Crystal  Case  Method  Remark  Result
slab model of the tetragonal Hf0.5Zr0.5O2 (101) surface (P42/nmc, free-standing, 5 cation layers)  indexed on a 3.6 × 3.6 × 5.2 Å cell, Hf and Zr in alternate planes, in-plane lattice relaxed, with areas as cut, bare  r2SCAN+rVV10  the same calculation in HSE06 missed its lab check; the k-mesh can miss a band edge  ionisation energy (from the bulk band edge, face with the higher vacuum level) 7.84 eV; ionisation energy (from the bulk band edge, face with the lower vacuum level) 7.71 eV
antipolar Pbca ZrO2 (100) slab in vacuum (6 cation layers)  indexed on a 10.1 × 5.3 × 5.1 Å cell, at -1.5% biaxial strain, bare  one-shot HSE06 on r2SCAN+rVV10 orbitals and geometries  this method missed its lab check; the k-mesh can miss a band edge  ionisation energy (from the bulk band edge, mean of both faces) 8.41 eV
free-standing (010) slab of polar orthorhombic (Pca21) HfO2 with 6 cation layers  polar axis c, with 2 NH3 taken up on each face per 26 Å² cell  HSE06 on r2SCAN+rVV10 geometries  not checked against measurements; sensitive to the arrangement of H; the k-mesh can miss a band edge  ionisation energy (mean of both faces) 5.47 eV